Simulation summary

* monoclinic Cs5KF6 [C2/m, no. 12]: r2SCAN nearest neighbours (K–F) 2.77 Å, nearest neighbours (Cs–F) 2.94 Å